DFT results

With DFT-r2SCAN, we obtain for an O atom (bonded to 1 In, 1 Ga and 1 Zn; 3.62 Å from the defect) at an O vacancy holding one H (charge -1; as H on metal; the missing O was bonded to 1 In, 1 Ga and 2 Zn; nearest metals Zn at 2.1 Å, In at 2.3 Å, Zn at 2.3 Å, Ga at 2.5 Å and Ga at 3.4 Å) in amorphous indium gallium zinc oxide with an atomic ratio of In:Ga:Zn = 1:1:2 (remark: not checked against measurements; a learned potential made the glass; metals trap two of the electrons, and in HSE06 such forms are almost never as stable as charge +1; includes a lasting rearrangement of the glass; without the cell's charged background, about 0.2 eV higher per unit of positive charge; with the core hole its sign may differ) an initial-state O 1s binding energy relative to the average for oxygen in the defect-free film of -0.15 eV and an initial-state chemical shift of the O 1s XPS binding energy from the same atom's defect-free value of -0.51 eV.
With DFT-r2SCAN, we obtain for an O atom (bonded to 1 In, 1 Ga and 1 Zn; to 1 In, 1 Ga and 2 Zn without the defect; 3.90 Å from the defect) at interstitial H (charge +1; as a hydroxyl; nearest metals Ga at 2.5 Å, Zn at 2.5 Å, In at 3.0 Å, Ga at 3.4 Å and In at 3.4 Å) in amorphous indium gallium zinc oxide with an atomic ratio of In:Ga:Zn = 1:4:1 (remark: not checked against measurements; a learned potential made the glass; without the cell's charged background, about 0.2 eV higher per unit of positive charge; with the core hole its sign may differ) an initial-state O 1s binding energy relative to the average for oxygen in the defect-free film of -0.26 eV and an initial-state chemical shift of the O 1s XPS binding energy from the same atom's defect-free value of -0.12 eV.